First-principles data

crystal  space group  case  method  remark  result
Ge(001)-(2×1):H surface, apart from the reacting sites  -  reaction SiH2Cl2(g) → SiH2Cl* + Cl* (dissociative adsorption; SiH2Cl goes to the Ge atom and Cl to the Sn atom) at the two atoms of one dimer (bare Ge and bare Sn), slab model with a 2.56 nm² lateral cell  HSE06-D3(BJ)//r2SCAN+rVV10 with a ωB97M-V cluster correction  r2SCAN+rVV10 missed its lab check on barriers; a barrierless path may exist  E$_a$ from the adsorbed state 0.76 eV; ΔE‡ measured from the infinitely separated reactants 0.15 eV; activation energy for the back reaction 1.71 eV; maximum uphill energy along the reaction pathway, from any state to any later one 0.76 eV
near-interface V_O at the 4H-SiC(0001)/Al$_2$O$_3$ interface  -  2.9 Å into the amorphous Al2O3 from interface 1, the Si face, (0001), of 4H-SiC against Al2O3, at a site bonded to 3 Al, Fermi level at the VBM of 4H-SiC, against O2 molecules  HISS  one site in one model; not checked against measurements  ΔE$_f$, charge state +1 5.29 eV; ΔE$_f$, charge state 0 6.64 eV
homogeneous gas-phase silylation step AlCl3 + SiHCl3 → Al(SiCl3)Cl2 + HCl  -  -  transition-state theory with Eckart tunneling on ωB97M-V//ωB97X-D3(BJ)  not checked against measurements  log₁₀ of the rate coefficient in cm³ molecule⁻¹ s⁻¹ at 100 °C in the high-pressure limit -38.3; log₁₀ of the rate coefficient in cm³ molecule⁻¹ s⁻¹ at 200 °C in the high-pressure limit -33.3; log₁₀ of the rate coefficient in cm³ molecule⁻¹ s⁻¹ at 300 °C in the high-pressure limit -30.0; log₁₀ of the rate coefficient in cm³ molecule⁻¹ s⁻¹ at 400 °C in the high-pressure limit -27.7
the reaction Mo(NH)F* → MoF* + NH* on Mo/N-terminated β-Mo2N(001)  -  -  harmonic transition-state theory on rev-vdW-DF2  this method missed its lab check on barriers; the barrier may be far too high, as the path may not begin at the reactant's lowest pose  log10 k$_{fwd}$ (s⁻¹) at 200 °C 0.9; log10 k$_{fwd}$ (s⁻¹) at 300 °C 3.2; log10 k$_{fwd}$ (s⁻¹) at 400 °C 4.7; log10 of the reverse rate coefficient in s⁻¹ per surface site at 300 °C, for unit coverages of the reacting species 6.2
hexagonal wurtzite AlN with a cation-site Hf fraction of 8.33% and an anion-site C fraction of 8.33%  -  stress-free, single Al$_{44}$Hf$_4$C$_4$N$_{44}$ special quasirandom structure, collective polarization reversal through the hexagonal-BN-like intermediate  r2SCAN+rVV10  this method missed its lab check; real films switch at far lower fields  intrinsic coercive field for forward switching, from the steepest slope of the energy path 26.2 MV/cm; intrinsic switching field from the maximum slope of the energy path, backward 23.5 MV/cm
the gas-phase reaction Al(iPr-amd)I2 → Al(CH3)I2 + CH3CH(CH3)NC(CH3)NCHCH3  -  iPr-amd: N,N'-diisopropylacetamidinate  optB88-vdW//PBE0-D3(BJ)  the same calculation in ωB97M-V missed its lab check on main-group barriers; the saddle lies below the separated products; a bond opens before this saddle, over an unknown barrier  activation enthalpy ΔH‡ at 298 K, one step 242.1 kJ mol⁻¹
the gas-phase dissociative ionization e⁻ + SbH2F → SbHF⁺ + H + 2 e⁻  -  -  r2SCAN-D4//ωB97X-D3(BJ)  not checked against measurements  E$_{th}$ (thermochemical, 0 K) 11.47 eV
α-cristobalite SiO2(101) with 4.9 single silanols per nm²  -  O atom (in HMgO; bonded to H and Mg; accepting an H bond from O) of the adsorbed product of the step O-Mg(C5H5)* + H2O → O-Mg(OH)* + CpH (earlier: MgCp2 binds at O-H and loses Cp as CpH), coverage 0.61 per nm²  PBEsol ΔSCF on r2SCAN+rVV10 geometries  its lab check passed, but had no case like this; the product may have lower forms  E$_B$(O 1s) (adsorbate-free surface E$_{vac}$ = 0, calibrated to one experimental line) 537.03 eV; binding energy offset of the oxygen 1s photoemission peak from the substrate's own peak -0.91 eV
molybdenum  -  substitutional phosphorus impurity  PBEsol  this method missed its lab check  change in defect formation energy at -1.5% volumetric strain under hydrostatic deformation -122 meV; change in defect formation energy at +1.5% volumetric strain under hydrostatic deformation 112 meV; strain-induced change in formation energy, (110) biaxial strain of -2% -221 meV; strain-induced change in formation energy, (110) biaxial strain of +2% 121 meV; change in defect formation energy at -1% strain under uniaxial stress along [100] -47 meV; change in defect formation energy at +1% strain under uniaxial stress along [100] 30 meV
the gas-phase dissociative electron attachment e⁻ + [LiBr]2 → LiBr⁻ + LiBr  -  -  r2SCAN-D4//ωB97X-D3(BJ)  not checked against measurements  E$_{th}$ (thermochemical, 0 K) 1.33 eV
copper  Fm-3m, no. 225  constant hydrostatic P = 4 GPa, tension ∥ [100], other σ$_{ij}$ relaxed, σ and ε referenced to the state under P alone  r²SCAN  past the first instability in r2SCAN  separation of the neighboring copper atoms pulled apart most under tensile loading to 40% strain 2.982 angstrom; separation of the neighboring copper atoms pulled apart most under tensile loading to 42.5% strain 3.018 angstrom; separation of the neighboring copper atoms pulled apart most under tensile loading to 45% strain 3.054 angstrom
diffusion of the Al interstitial or interstitialcy along the Σ5 (001) twist grain boundary in diamond-cubic Si  -  charge +1  r²SCAN  not checked against measurements; no finite-size charge correction  [310] migration barrier 1.54 eV; [-130] migration barrier 1.56 eV
clean β-Ga$_2$O$_3$(010)  -  ligand transfer O* + SF4 → O-SF3* + F*, which hands F to a top Ga atom (originally bonded to 3 O), periodic surface cell, 1.37 nm² in area  RPBE//r2SCAN+rVV10  not checked against measurements; the surface is metastable, as it has a lower form  reaction energy from the separated reactants to the product -1.07 eV
bare TiN(100) vs. amorphous SiO$_2$ (4.1 OH nm⁻²)  -  initial uptake of Mo(C6H6)2 after the inhibitor (dimethylamino)trimethylsilane (100 Pa; a full layer wherever it stays), P$_{prec}$ = 10 Pa  transition-state theory on rev-vdW-DF2//r2SCAN+rVV10 (no better than guessing on published processes)  this method missed its lab check on sticking probabilities; first steps on ideal surfaces, not a film's selectivity; one patch of a glass that a learned potential made; the limits are for a further step that takes 1 s or no time; the slab has a lower form; this approach missed its lab check on selectivity; uptake on SiO2 is rough  lower bound on log₁₀(r_TiN(100)/r_SiO$_2$) at 150 °C 30.5; lower bound on log₁₀(r_TiN(100)/r_SiO$_2$) at 250 °C 24.8; upper limit of log10 of the uptake rate on TiN(100) over that on SiO$_2$ at 150 °C 31.7; upper limit of log10 of the uptake rate on TiN(100) over that on SiO$_2$ at 250 °C 28.3
gadolinium- and fluorine-doped tetragonal ZrO$_2$ (space group P42/nmc) with Gd on 6.25% of the cation sites and F on 3.12% of the anion sites  -  stress-free, Zr$_{30}$Gd$_2$O$_{62}$F$_2$ SQS supercell, one configuration  HSE06  not checked against measurements  minimum pseudocubic lattice parameter 5.103 angstrom; intermediate pseudo-cubic cell parameter 5.110 angstrom; longest edge of the pseudocubic cell 5.221 angstrom
plasma-free, thermal ALD of MnP-type RhSi on its own Si-terminated (011) face (indexed with b < a < c), dosing [RhCl(PF3)2]2 before SiH3N(CH3)2  -  doses: 10 Pa for 2 s then 100 Pa for 10 s, with 5 s purges  a mean-field microkinetic model on r2SCAN+rVV10//rev-vdW-DF2 (worse than guessing on published processes)  this model missed its lab check; growth from the precursor alone may be false; some by-products' volatility is assumed; saturation is unsure, as dense layers rebuild the surface; no growth of RhSi; that may be false, as this functional puts deposition too far uphill  net GPC (Rh, 100 °C) 0.00 atoms/nm²; net GPC (Si, 100 °C) 0.00 atoms/nm²
α-alumina  -  antimony on the aluminum site, charge state -3, total spin 1/2, approximate point group C1  r2SCAN on HSE06 geometries  this charge is never the stable one  net spin magnetization summed over all Al sites 0.13 electrons; net spin magnetization summed over all O sites 0.46 electrons; net spin magnetization summed over all Sb sites 0.41 electrons
an extra K atom in hydrogenated amorphous carbon (a-C:H) with 36% H  -  mean over cells' lowest sites  PBEsol on r2SCAN geometries  not checked against measurements; the glass is a bond-switching model; charge or spin leaves the guest in some cells; an electronic state is unsure  E(0/1+) - E$_{VBM}$ 1.58 eV
the reaction CH3CHC* → CH2CHC* + H* on Al-terminated RuAl(100)  -  -  harmonic transition-state theory on rev-vdW-DF2  this method missed its lab check on barriers  log10 k$_{fwd}$ (s⁻¹) at 200 °C 0.9; log10 k$_{fwd}$ (s⁻¹) at 300 °C 2.8; log10 k$_{fwd}$ (s⁻¹) at 400 °C 4.2; log10 of the reverse rate coefficient in s⁻¹ per surface site at 300 °C, for unit coverages of the reacting species 1.7
Y,Ti-codoped polar orthorhombic (Pca2_1) HfO$_2$ with Y on 6.25% and Ti on 3.12% of the cation sites and compensating vacancies on 1.56% of the O sites  -  stress-free boundary conditions, one quasirandom Hf$_{29}$Y$_2$TiO$_{63}$ simulation cell, whole-cell polarization switching that swaps polar and spacer layers  r2SCAN+rVV10  this method missed its lab check; another path to the same state is lower; real films switch at far lower fields  intrinsic coercive field for forward switching, from the steepest slope of the energy path 15.7 MV/cm; intrinsic switching field from the maximum slope of the energy path, backward 15.1 MV/cm
isolated neutral Na–Sb atom pair  -  lowest state found, E(AB) − E(A) − E(B)  scalar-relativistic ωB97M-V  not checked against measurements  interaction potential at an internuclear distance of 1.1 Å 62.84 eV; interaction potential at an internuclear distance of 1.2 Å 41.24 eV; interaction potential at an internuclear distance of 1.3 Å 27.79 eV; interaction potential at an internuclear distance of 1.4 Å 19.20 eV; interaction potential at an internuclear distance of 1.5 Å 13.55 eV; interaction potential at an internuclear distance of 1.6 Å 9.725 eV
ZrN/Al$_{0.67}$Sc$_{0.33}$N/ZrN stack in short circuit ((0001)-oriented wurtzite film, N-terminated (111) electrodes)  -  t$_{FE}$ = 8 cation layers, ordered alloy (minority-cation zigzag chains), B1-ZrN strained to match the FE, single domain, abrupt electrode/FE interfaces  r2SCAN+rVV10  the same calculation in HSE06 missed its lab check; an electrode reconstructed  electron injection barrier at the electrode from which the polarization points away 2.05 eV; electron Schottky barrier height with polarization pointing toward the interface 1.26 eV; hole injection barrier at the electrode from which the polarization points away 1.08 eV; hole Schottky barrier height with polarization pointing toward the interface 1.87 eV
orthorhombic Pca21 ZrO$_2$ in which Y atoms clustered next to one another take 12.5% of the metal sites and 3.12% of the O atoms are removed to balance the charge  -  stress-free Zr$_{28}$Y$_4$O$_{62}$ cell, monodomain, 1 = long axis, 3 = polarization direction with fluorite as the nonpolar reference  PBEsol  not checked against measurements; the polar phase is strongly distorted  stiffness coefficient C44 65 GPa; stiffness coefficient C55 59 GPa; stiffness coefficient C66 86 GPa
Si in place of Al at the Σ = 3 (112) symmetric tilt grain boundary (tilt axis [1-10]) in L1_2 Al$_3$Sc  -  solute swapped for an Al atom 0.9 Å from the plane of the boundary, one per 1.64 nm² of boundary area  r²SCAN  not checked against measurements  ΔE$_{seg}$ from a substitutional site in bulk Al$_3$Sc (negative = attractive) -0.30 eV
gaseous Cu(acac)(NH3)  -  name: (acetylacetonato)(ammine)copper  r2SCAN-D4//ωB97X-D3(BJ)  not checked against measurements; the ion is at best metastable  anion VDE (anion is a weakly bound complex of fragments) 1.33 eV
gas-phase dissociative electron attachment e⁻ + ZnEt(NEt2) → ZnEt⁻ + NEt2  -  -  B2GP-PLYP-D3(BJ)//ωB97X-D3(BJ)  not checked against measurements  E$_{th}$ (thermochemical, 0 K) 2.31 eV
Al/Ni-terminated NiAl(110) slab with adsorbed Al(iPr-amd)Cl$_2$  -  iPr-amd: N,N'-diisopropylacetamidinate  r2SCAN+rVV10//rev-vdW-DF2  the same calculation in rev-vdW-DF2 missed its lab check  adsorbate binding energy (negative = attractive) -1.24 eV; formation energy w.r.t. Al(s) + CH$_4$(g) + NH$_3$(g) + HCl(g) + H$_2$(g) 2.52 eV
P4mm BaTiO$_3$(001) slab between two SrO-terminated SrRuO$_3$(001) electrodes held at the same potential  -  film: 17 cation layers, termination: TiO$_2$, biaxial strain: -2.2%, electrodes: SrRuO$_3$ (cubic perovskite) strained to the film, model: abrupt single-domain, layer order: interface to interface in the direction of P  r2SCAN+rVV10  not checked against measurements  g(E$_F$) for cation layer 7 5.6e-08 per eV per cation; g(E$_F$) for cation layer 8 2e-09 per eV per cation; g(E$_F$) for cation layer 9 1.4e-07 per eV per cation; g(E$_F$) for cation layer 10 4.1e-09 per eV per cation; g(E$_F$) for cation layer 11 1.9e-06 per eV per cation; g(E$_F$) for cation layer 12 9.6e-08 per eV per cation
fcc Cu(111) / 1 atomic plane of bcc W(110) / fcc Cu(111) junction  -  layers given from bottom to top, coincidence supercell of 9:7:9 surface cells, strain ≤ 1.7%, close-packed directions rotated by 7° then 7° from one crystal to the next, both leads in the same orientation  r²SCAN  an idealized interface  interfacial separation between W and the overlying Cu 2.22 angstrom; min. W-Cu bond distance (W to top Cu) 2.60 angstrom
Si-terminated fluorite CoSi2(111) / Si-terminated fluorite NiSi2(111) junction  -  stacking listed from the bottom, up to 0.7% strain, close-packed rows aligned  r2SCAN + Landauer transport  this method missed its lab check on sharp joins of pure metals; an idealized interface  area-normalized resistance 2.19 fΩ m²; ⟨R⟩ for electrons incident from the bottom CoSi$_2$ 66.7 %; R̄ for electrons incident from the upper NiSi$_2$ 53.1 %; areal Landauer conductance 0.2737 ×10¹⁵ S/m²
wurtzite AlN  P63mc  In on Al's site, neutral, averaged over directions  PBEsol (partly with r2SCAN force constants) + T-matrix and Boltzmann transport  the same calculation in r2SCAN missed its lab check  phonon thermal conductivity at 300 K and a defect density of 1 × 10¹⁷ cm⁻³ 311 W/mK; lattice thermal conductivity at 300 K for a defect concentration of 1 × 10¹⁸ cm⁻³ 297 W/mK; lattice thermal conductivity at 300 K for a defect concentration of 1 × 10¹⁹ cm⁻³ 241 W/mK; k$_{ph}$ (300 K, defect conc. 1e20 cm⁻³) 128 W/mK; lattice thermal conductivity at 300 K for a defect concentration of 1 × 10²¹ cm⁻³ 39.0 W/mK
splitting off of C from adsorbed COH, leaving adsorbed OH, on Si-terminated tetragonal MoSi$_2$(112)  -  -  rev-vdW-DF2  not checked against measurements; the surface itself rearranges  ΔE$_{rxn}$ (species adsorbed separately) -0.93 eV